Relaxed structures from a DFT study of acetylacetone (enol) adsorbed on GaAs(110), with one OH on each top Ga and one H on each top As

They can include metastable forms and reference structures, such as a clean host or a free molecule. Learned potentials proposed many of the starting structures, and made any amorphous part.

A slab (As30C5Ga30H32O14), relaxed in r2SCAN+rVV10 with the first 42 atoms held:
111
Lattice="11.9803 0 0 0 11.2952 0 0 0 33" pbc="T T F"
H 0.693 4.458 5.005
H 4.683 4.457 5.003
H 8.671 4.458 5
H 0.688 10.106 5.002
H 4.677 10.106 5
H 8.676 10.107 5.001
O 3.862 4.509 5.504
O 7.853 4.507 5.505
O 11.853 4.505 5.507
O 3.858 10.156 5.505
O 7.857 10.155 5.505
O 11.848 10.156 5.504
H 2.028 2.266 5.864
H 6.022 2.264 5.863
H 10.014 2.266 5.864
H 2.027 7.912 5.863
H 6.022 7.912 5.863
H 10.016 7.911 5.863
Ga 0.007 5.607 6.942
Ga 4 5.609 6.94
Ga 7.993 5.608 6.941
Ga 0.006 11.257 6.94
Ga 3.999 11.257 6.94
Ga 7.994 11.256 6.94
As 2.003 1.36 7.065
As 5.997 1.359 7.064
As 9.991 1.36 7.066
As 2.004 7.007 7.065
As 5.997 7.007 7.065
As 9.991 7.006 7.065
Ga 1.995 2.848 9.015
Ga 5.989 2.847 9.014
Ga 9.982 2.848 9.015
As 0 4.254 8.992
As 3.993 4.253 8.988
As 7.986 4.253 8.988
Ga 1.995 8.495 9.015
Ga 5.989 8.495 9.014
Ga 9.983 8.493 9.014
As -0.001 9.901 8.988
As 3.993 9.901 8.988
As 7.987 9.9 8.988
Ga 0.005 0.015 10.985
Ga 7.975 -0.001 10.995
As 2.003 1.42 10.996
As 5.988 1.418 10.997
As 9.978 1.416 10.989
Ga 3.999 5.635 11.005
Ga 0.005 5.66 10.988
Ga 7.976 5.65 10.992
As 2.004 7.06 10.989
As 5.986 7.062 10.998
As 9.98 7.063 10.988
Ga 3.997 11.291 10.995
Ga 9.986 2.893 12.932
Ga 9.985 8.536 12.934
Ga 1.996 2.844 12.983
Ga 5.995 2.807 13.008
As 4.004 4.233 13.016
As 0.012 4.272 12.991
As 7.97 4.258 12.998
Ga 1.986 8.49 12.965
Ga 5.993 8.451 13.009
As 0.008 9.922 12.989
As 3.999 9.867 12.985
As 7.97 9.9 13.003
As 2.001 1.347 14.928
As 9.984 1.43 14.867
As 1.992 7.01 14.915
As 9.989 7.069 14.87
Ga 11.94 0.004 15.028
As 5.989 1.287 14.958
Ga 8.043 5.622 15.041
Ga 11.95 5.645 15.03
As 5.988 6.95 14.983
Ga 3.966 11.178 15.036
Ga 3.958 5.573 15.076
Ga 8.049 11.262 15.051
H 5.994 2.213 16.146
H 2.051 2.258 16.126
H 10.006 2.31 16.086
H 2.045 7.925 16.11
H 9.999 7.955 16.084
H 5.985 7.885 16.164
O 3.806 9.977 16.378
O 3.599 4.487 16.476
O 8.223 4.548 16.498
O 11.661 4.604 16.493
O 8.258 10.184 16.498
O 11.59 10.271 16.49
H 9.157 4.495 16.743
H 9.193 10.162 16.749
H 0.5 4.351 16.932
H 0.401 9.914 16.904
H 4.325 4.263 17.071
H 3.95 10.457 17.212
H 6.804 9.918 18.134
O 4.588 0.552 18.324
H 4.627 2.076 18.338
O 5.086 2.972 18.531
H 7.399 4.323 18.511
C 5.717 0.285 18.827
H 5.276 9.494 18.948
C 6.139 10.156 18.974
C 6.255 2.645 19.059
C 6.604 1.326 19.221
C 7.11 3.794 19.426
H 7.564 1.08 19.651
H 8.007 3.468 19.948
H 6.71 10.006 19.89
H 6.547 4.487 20.053

A slab (As30C5Ga30H32O14), relaxed in r2SCAN+rVV10 with the first 42 atoms held:
111
Lattice="11.9803 0 0 0 11.2952 0 0 0 33" pbc="T T F"
H 0.693 4.458 5.005
H 4.683 4.457 5.003
H 8.671 4.458 5
H 0.688 10.106 5.002
H 4.677 10.106 5
H 8.676 10.107 5.001
O 3.862 4.509 5.504
O 7.853 4.507 5.505
O 11.853 4.505 5.507
O 3.858 10.156 5.505
O 7.857 10.155 5.505
O 11.848 10.156 5.504
H 2.028 2.266 5.864
H 6.022 2.264 5.863
H 10.014 2.266 5.864
H 2.027 7.912 5.863
H 6.022 7.912 5.863
H 10.016 7.911 5.863
Ga 0.007 5.607 6.942
Ga 4 5.609 6.94
Ga 7.993 5.608 6.941
Ga 0.006 11.257 6.94
Ga 3.999 11.257 6.94
Ga 7.994 11.256 6.94
As 2.003 1.36 7.065
As 5.997 1.359 7.064
As 9.991 1.36 7.066
As 2.004 7.007 7.065
As 5.997 7.007 7.065
As 9.991 7.006 7.065
Ga 1.995 2.848 9.015
Ga 5.989 2.847 9.014
Ga 9.982 2.848 9.015
As 0 4.254 8.992
As 3.993 4.253 8.988
As 7.986 4.253 8.988
Ga 1.995 8.495 9.015
Ga 5.989 8.495 9.014
Ga 9.983 8.493 9.014
As -0.001 9.901 8.988
As 3.993 9.901 8.988
As 7.987 9.9 8.988
Ga 4.001 0.01 10.983
Ga 11.973 0.021 10.98
As 1.999 1.419 10.998
As 5.994 1.419 10.995
As 9.971 1.421 10.989
Ga 3.998 5.629 11.014
Ga 0.007 5.656 10.99
Ga 7.976 5.652 10.988
As 2.005 7.06 10.982
As 5.984 7.061 11
As 9.983 7.059 10.991
Ga 7.978 11.282 11.006
Ga 9.992 2.902 12.93
Ga 1.985 8.541 12.915
Ga 1.993 2.831 12.995
Ga 5.998 2.811 13.001
As 3.999 4.228 13.037
As 0.02 4.276 12.998
As 7.971 4.257 12.991
Ga 5.98 8.441 13.018
Ga 9.987 8.495 12.964
As 4.008 9.889 12.966
As 7.975 9.874 13.017
As 11.966 9.925 12.978
As 2.004 1.323 14.943
As 6.01 1.291 14.948
As 9.989 1.433 14.861
As 9.991 7.009 14.912
As 1.977 7.1 14.853
Ga 0.033 5.646 15.047
Ga 8.004 5.605 15.039
As 5.952 6.935 14.991
Ga 3.994 11.181 15.029
Ga 11.933 11.289 15.022
Ga 3.874 5.604 15.082
Ga 8.06 11.252 15.052
H 2.019 2.238 16.139
H 6.026 2.217 16.134
H 10.016 2.301 16.089
H 9.98 7.917 16.111
H 2.042 7.994 16.062
H 5.98 7.876 16.166
O 3.912 9.937 16.343
O 8.068 4.502 16.489
O 0.073 4.591 16.514
O 3.26 4.694 16.515
O 8.275 10.208 16.524
O 11.531 10.261 16.475
H 9.219 10.157 16.733
H 8.967 4.431 16.829
H 0.996 4.503 16.797
H 0.315 9.839 16.879
H 3.835 4.09 17.018
H 4.242 10.302 17.175
O 4.557 2.851 18.141
H 4.531 1.381 18.168
H 6.724 4.767 18.188
O 4.92 0.446 18.393
H 7.261 10.37 18.491
C 5.623 3.083 18.786
C 6.052 0.706 19.021
C 6.04 4.496 19.004
H 5.172 5.153 18.971
C 6.429 2.01 19.253
C 6.841 10.812 19.404
H 7.349 2.213 19.782
H 6.58 4.616 19.943
H 6.193 10.069 19.873
H 7.656 11.074 20.074

A slab (As30C5Ga30H32O14), relaxed in r2SCAN+rVV10 with the first 42 atoms held:
111
Lattice="11.9803 0 0 0 11.2952 0 0 0 33" pbc="T T F"
H 0.693 4.458 5.005
H 4.683 4.457 5.003
H 8.671 4.458 5
H 0.688 10.106 5.002
H 4.677 10.106 5
H 8.676 10.107 5.001
O 3.862 4.509 5.504
O 7.853 4.507 5.505
O 11.853 4.505 5.507
O 3.858 10.156 5.505
O 7.857 10.155 5.505
O 11.848 10.156 5.504
H 2.028 2.266 5.864
H 6.022 2.264 5.863
H 10.014 2.266 5.864
H 2.027 7.912 5.863
H 6.022 7.912 5.863
H 10.016 7.911 5.863
Ga 0.007 5.607 6.942
Ga 4 5.609 6.94
Ga 7.993 5.608 6.941
Ga 0.006 11.257 6.94
Ga 3.999 11.257 6.94
Ga 7.994 11.256 6.94
As 2.003 1.36 7.065
As 5.997 1.359 7.064
As 9.991 1.36 7.066
As 2.004 7.007 7.065
As 5.997 7.007 7.065
As 9.991 7.006 7.065
Ga 1.995 2.848 9.015
Ga 5.989 2.847 9.014
Ga 9.982 2.848 9.015
As 0 4.254 8.992
As 3.993 4.253 8.988
As 7.986 4.253 8.988
Ga 1.995 8.495 9.015
Ga 5.989 8.495 9.014
Ga 9.983 8.493 9.014
As -0.001 9.901 8.988
As 3.993 9.901 8.988
As 7.987 9.9 8.988
Ga 0.007 0.008 10.987
Ga 7.977 0.004 10.988
As 2.004 1.412 10.981
As 5.984 1.413 11
As 9.982 1.412 10.991
Ga 7.977 5.635 11.007
Ga 4.001 5.657 10.983
Ga 11.973 5.669 10.982
As 1.999 7.067 10.998
As 5.994 7.067 10.995
As 9.971 7.068 10.99
Ga 3.998 11.277 11.014
Ga 1.985 2.893 12.915
Ga 9.992 8.549 12.93
Ga 5.98 2.794 13.018
Ga 9.986 2.847 12.964
As 4.008 4.241 12.966
As 7.975 4.228 13.017
As 11.966 4.277 12.98
Ga 1.993 8.48 12.995
Ga 5.998 8.459 13.002
As 0.02 9.923 12.997
As 3.999 9.877 13.037
As 7.971 9.905 12.991
As 9.991 1.362 14.912
As 1.977 1.451 14.853
As 6.009 6.939 14.948
As 2.005 6.971 14.943
As 9.989 7.081 14.861
As 5.953 1.288 14.99
Ga 3.994 5.532 15.028
Ga 11.933 5.641 15.024
Ga 0.033 11.293 15.045
Ga 8.004 11.253 15.039
Ga 8.059 5.606 15.053
Ga 3.876 11.253 15.083
H 2.041 2.346 16.061
H 9.982 2.27 16.111
H 2.021 7.886 16.139
H 6.022 7.865 16.135
H 10.017 7.949 16.089
H 5.981 2.23 16.165
O 3.911 4.29 16.343
O 8.272 4.562 16.525
O 11.533 4.616 16.477
O 0.07 10.237 16.511
O 8.067 10.151 16.49
O 3.263 10.339 16.514
H 9.216 4.511 16.735
H 0.993 10.148 16.796
H 8.967 10.078 16.828
H 0.316 4.191 16.879
H 3.843 9.748 17.025
H 4.232 4.66 17.176
H 4.527 7.047 18.169
O 4.57 8.515 18.152
H 6.743 10.412 18.202
O 4.904 6.106 18.39
H 7.238 4.713 18.484
C 5.638 8.732 18.799
C 6.038 6.349 19.021
C 6.07 10.139 19.026
H 5.207 10.803 19.012
C 6.431 7.646 19.261
C 6.812 5.147 19.398
H 6.152 4.404 19.849
H 7.352 7.836 19.792
H 6.625 10.245 19.957
H 7.623 5.392 20.08

A slab (As30C5Ga30H32O14), relaxed in r2SCAN+rVV10 with the first 42 atoms held:
111
Lattice="11.9803 0 0 0 11.2952 0 0 0 33" pbc="T T F"
H 0.693 4.458 5.005
H 4.683 4.457 5.003
H 8.671 4.458 5
H 0.688 10.106 5.002
H 4.677 10.106 5
H 8.676 10.107 5.001
O 3.862 4.509 5.504
O 7.853 4.507 5.505
O 11.853 4.505 5.507
O 3.858 10.156 5.505
O 7.857 10.155 5.505
O 11.848 10.156 5.504
H 2.028 2.266 5.864
H 6.022 2.264 5.863
H 10.014 2.266 5.864
H 2.027 7.912 5.863
H 6.022 7.912 5.863
H 10.016 7.911 5.863
Ga 0.007 5.607 6.942
Ga 4 5.609 6.94
Ga 7.993 5.608 6.941
Ga 0.006 11.257 6.94
Ga 3.999 11.257 6.94
Ga 7.994 11.256 6.94
As 2.003 1.36 7.065
As 5.997 1.359 7.064
As 9.991 1.36 7.066
As 2.004 7.007 7.065
As 5.997 7.007 7.065
As 9.991 7.006 7.065
Ga 1.995 2.848 9.015
Ga 5.989 2.847 9.014
Ga 9.982 2.848 9.015
As 0 4.254 8.992
As 3.993 4.253 8.988
As 7.986 4.253 8.988
Ga 1.995 8.495 9.015
Ga 5.989 8.495 9.014
Ga 9.983 8.493 9.014
As -0.001 9.901 8.988
As 3.993 9.901 8.988
As 7.987 9.9 8.988
Ga 3.993 0.002 10.996
Ga 11.978 0 10.989
As 1.996 1.413 10.99
As 5.994 1.415 10.985
As 9.985 1.417 10.997
Ga 0 5.642 11.003
Ga 3.985 5.657 10.987
Ga 7.997 5.655 10.988
As 1.993 7.067 10.994
As 5.992 7.062 10.992
As 9.988 7.065 10.993
Ga 7.993 11.293 10.999
Ga 5.993 2.904 12.916
Ga 1.993 2.826 12.978
Ga 9.985 2.817 13
As 11.979 4.238 13.007
As 3.975 4.263 12.988
As 8.009 4.264 12.992
Ga 1.989 8.489 12.98
Ga 5.999 8.495 12.968
Ga 9.992 8.484 12.98
As -0.001 9.895 12.981
As 3.997 9.892 13.006
As 7.996 9.898 13.013
As 6.01 1.439 14.846
As 1.974 1.327 14.92
As 2.003 7.01 14.936
As 5.992 7.005 14.913
As 9.994 6.998 14.938
Ga 4.036 0.03 14.993
As 10.003 1.323 14.958
Ga 0.012 5.607 15.049
Ga 3.995 5.605 15.045
Ga 7.986 5.611 15.048
Ga 7.957 11.288 15.043
Ga 11.978 11.162 15.078
H 2.001 2.249 16.111
H 6.027 2.33 16.058
H 1.974 7.926 16.128
H 6.015 7.91 16.116
H 10.044 7.917 16.128
H 10.013 2.237 16.151
O 11.973 9.827 16.285
O 3.93 4.491 16.482
O 7.793 4.532 16.498
O 11.888 4.53 16.51
O 7.554 10.266 16.5
O 4.164 10.366 16.568
H 5.089 10.265 16.83
H 0.778 4.306 16.859
H 4.778 4.47 16.94
H 8.626 4.376 16.956
H 8.305 10.126 17.085
H 0.051 10.262 17.152
H 3.022 10.906 17.58
H 4.215 1.791 17.73
O 2.163 11.285 17.938
O 11.443 0.677 17.998
C 2.336 1.173 18.503
H 10.935 3.571 18.451
C 11.858 1.666 18.612
C 3.745 1.624 18.704
C 1.273 1.953 18.858
H 9.866 2.29 19.077
C 10.874 2.698 19.109
H 4.325 0.853 19.217
H 3.79 2.553 19.267
H 1.504 2.884 19.361
H 11.114 3.034 20.119
